First-principles data

Q: What does hybrid DFT (HSE06) give for the neutral zinc vacancy (VZn) (site 3 of 5) in Zn$_{15}$Cu [P$\bar{6}$m2] (48-atom supercell, Zn-rich conditions) (remark: doubtful: it includes the strain energy of another functional's geometry)?
A: The formation enthalpy is 0.05 eV.

Task: estimate the DFT (r2SCAN) result for the neutral sulfur vacancy (VS) (site 4 of 8) in ZrHf$_{4}$S$_{8}$Te$_{2}$ [P3m1] (45-atom simulation cell, with respect to the elemental phases) (remark: doubtful: it includes the strain energy of another functional's geometry).
Answer: formation enthalpy 4.31 eV

Task: estimate the SOGGA result for a neutral hydrogen interstitial (H$_\text{i}$) in CuPt$_{6}$Hf [P4/mmm] (32-atom simulation cell, with respect to the elemental phases) (remark: doubtful: it includes the strain energy of another functional's geometry).
Answer: formation enthalpy -0.12 eV

Task: estimate the DFT-PBEsol result for a neutral iron-on-cobalt antisite defect (FeCo) in Co$_{4}$FeZr [F$\bar{4}$3m] (24-atom simulation cell, with respect to the elemental phases).
Answer: formation enthalpy 0.04 eV

Task: estimate the TM result for the neutral titanium vacancy (VTi) (8-fold site) in Co$_{3}$Ti$_{5}$ [P6$_{3}$/mcm] (32-atom supercell, Co-rich conditions) (remark: doubtful: it includes the strain energy of another functional's geometry).
Answer: formation enthalpy 1.26 eV

Task: estimate the DFT-PBEsol result for the neutral bismuth vacancy (VBi) in Al$_{2}$Bi$_{2}$SrO$_{7}$ [R32] (48-atom simulation cell, with respect to the elemental phases).
Answer: formation enthalpy 7.93 eV

Q: What does PET-OMat-S (machine-learned potential) give for the neutral calcium vacancy (VCa) in C15 Rh$_{2}$Ca (24-atom supercell, Ca-rich conditions)?
A: The formation enthalpy is 3.30 eV.

Q: What does rVV10 give for the neutral tungsten vacancy (VW) (site 3 of 4) in W$_{4}$STe$_{7}$ [Pm] (24-atom simulation cell, with respect to the elemental phases)?
A: The formation enthalpy is 2.13 eV.

Task: estimate the BEEF-vdW result for a neutral Cu-on-Ge antisite (4-fold site) in Ba2Cu4SnGe3 [P-4m2] (30-atom cell, from the pure elements) (remark: doubtful: it includes the strain energy of another functional's geometry).
Answer: formation enthalpy 0.36 eV

Task: estimate the PET-OMAD-S (machine-learned potential) result for a neutral B vacancy (next to 1 B) in W3RhB3 [Cmcm] (42-atom cell, from the pure elements).
Answer: formation enthalpy 1.17 eV

Q: What does r2SCAN+SOC give for a neutral Ti vacancy (site 3 of 3) in HfWTi3C5 [R3m] (40-atom cell, from the pure elements) (remark: doubtful: it includes the strain energy of another functional's geometry)?
A: The formation enthalpy is 9.29 eV.

Task: estimate the r2SCAN+SOC result for the neutral arsenic vacancy (VAs) (site 1 of 2) in Nb$_{8}$As$_{3}$P$_{5}$ [Cmm2] (32-atom simulation cell, with respect to the elemental phases) (remark: doubtful: it includes the strain energy of another functional's geometry).
Answer: formation enthalpy 3.83 eV

Q: What does SCAN+rVV10 give for the neutral barium vacancy (VBa) (12-fold site) in Sc$_{2}$Ba$_{3}$O$_{7}$ [I4/mmm] (24-atom simulation cell, with respect to the elemental phases) (remark: doubtful: it includes the strain energy of another functional's geometry)?
A: The formation enthalpy is 10.67 eV.

Q: What does HSE06+D3(BJ) give for a neutral zirconium-on-niobium antisite defect (ZrNb) in NbZrTe$_{4}$ [C2/m] (36-atom simulation cell, with respect to the elemental phases) (remark: doubtful: it includes the strain energy of another functional's geometry)?
A: The formation enthalpy is -2.00 eV.

Task: estimate the PET-OMat-S+D3(BJ) (machine-learned potential) result for a neutral Te vacancy (site 1 of 3) in Sb2STe2 [P-1] (30-atom cell, from the pure elements).
Answer: formation enthalpy 1.30 eV

Q: What does SevenNet-l3i5 (machine-learned potential) give for a neutral In vacancy (next to 1 As and 3 N) in In3Ga3N4As2 [Cm] (36-atom cell, from the pure elements)?
A: The formation enthalpy is 0.06 eV.

Q: What does r2SCAN+rVV10 give for a neutral scandium-on-hafnium antisite defect (ScHf) in Co$_{4}$Hf$_{2}$ScSi$_{4}$ [C2/m] (33-atom simulation cell, with respect to the elemental phases) (remark: doubtful: it includes the strain energy of another functional's geometry)?
A: The formation enthalpy is 0.28 eV.

Task: estimate the DFT (r2SCAN) result for a neutral germanium-on-cobalt antisite defect (GeCo) (6-fold site) in Co$_{7}$Zr$_{4}$Ge$_{6}$ [Im$\bar{3}$m] (34-atom simulation cell, with respect to the elemental phases).
Answer: formation enthalpy 3.33 eV

Task: estimate the DFT-PBEsol result for a neutral Rh vacancy (next to 12 Rh) in Rh7Ga [Fm-3m] (32-atom cell, Ga-rich).
Answer: formation enthalpy 2.23 eV

Q: What does rev-vdW-DF2 give for the neutral oxygen vacancy (VO) in GeO$_{2}$ [I$\bar{4}$2d] (24-atom supercell, Ge-rich conditions)?
A: The formation enthalpy is 0.43 eV.

Task: estimate the DFT-PBEsol result for a neutral silicon-on-gold antisite defect (SiAu) in CuAuSi$_{2}$ [P2/m] (32-atom simulation cell, with respect to the elemental phases).
Answer: formation enthalpy 1.47 eV

Task: estimate the PET-MAD-S 1.6 (machine-learned potential) result for the neutral palladium vacancy (VPd) (next to 12 Au) in Au$_{7}$Pd$_{3}$ [C2/m] (30-atom supercell, Au-rich conditions).
Answer: formation enthalpy 0.56 eV

Task: estimate the hybrid DFT (HSE06) result for the neutral nitrogen vacancy (VN) (next to 1 Hf and 5 Zr) in MoZr$_{4}$HfN$_{6}$ [Pm] (24-atom simulation cell, with respect to the elemental phases) (remark: doubtful: it includes the strain energy of another functional's geometry).
Answer: formation enthalpy 3.35 eV

Task: estimate the r2SCAN+SOC result for a neutral copper-on-aluminum antisite defect (CuAl) in Al$_{3}$CuNb$_{2}$ [R$\bar{3}$m] (24-atom simulation cell, with respect to the elemental phases) (remark: doubtful: it includes the strain energy of another functional's geometry).
Answer: formation enthalpy 0.90 eV

Task: estimate the DFT (r2SCAN) result for a neutral scandium-on-aluminum antisite defect (ScAl) in AlPt$_{3}$Sc$_{2}$ [R$\bar{3}$m] (24-atom simulation cell, with respect to the elemental phases).
Answer: formation enthalpy 0.75 eV

Task: estimate the hybrid DFT (HSE06) result for the neutral fluorine vacancy (VF) in Cu$_{2}$Sr$_{2}$SSeF$_{2}$ [P4mm] (32-atom simulation cell, with respect to the elemental phases) (remark: doubtful: it includes the strain energy of another functional's geometry).
Answer: formation enthalpy 6.59 eV

Task: estimate the hybrid DFT (HSE06) result for the neutral germanium vacancy (VGe) (site 1 of 4) in Y$_{4}$Ge$_{7}$ [P2$_{1}$] (44-atom supercell, Y-rich conditions) (remark: doubtful: it includes the strain energy of another functional's geometry).
Answer: formation enthalpy -1.12 eV

Task: estimate the hybrid DFT (HSE06) result for a neutral germanium-on-copper antisite defect (GeCu) (4-fold site) in GaCu$_{3}$Y$_{2}$Ge$_{4}$ [P$\bar{4}$m2] (30-atom simulation cell, with respect to the elemental phases) (remark: doubtful: it includes the strain energy of another functional's geometry).
Answer: formation enthalpy 2.40 eV

Q: What does hybrid DFT (HSE06) give for a neutral rhodium-on-lanthanum antisite defect (RhLa) in Rh$_{4}$LaMg [F$\bar{4}$3m] (24-atom simulation cell, with respect to the elemental phases) (remark: doubtful: it includes the strain energy of another functional's geometry)?
A: The formation enthalpy is 2.74 eV.

Q: What does PET-OMAD-S (machine-learned potential) give for the neutral aluminum vacancy (VAl) in Al$_{12}$Ru [Im$\bar{3}$] (26-atom supercell, Al-rich conditions)?
A: The formation enthalpy is 0.74 eV.

Task: estimate the r2SCAN+rVV10 result for the neutral calcium vacancy (VCa) (next to 9 Ca and 3 La) in La$_{2}$Ca$_{3}$ [R$\bar{3}$m] (35-atom supercell, Ca-rich conditions).
Answer: formation enthalpy 1.32 eV

Task: estimate the PET-OMat-S (machine-learned potential) result for a neutral cobalt-on-niobium antisite defect (CoNb) (next to 12 Co and 4 Nb) in Co$_{8}$Nb$_{3}$Ta [P3m1] (36-atom simulation cell, with respect to the elemental phases).
Answer: formation enthalpy 0.43 eV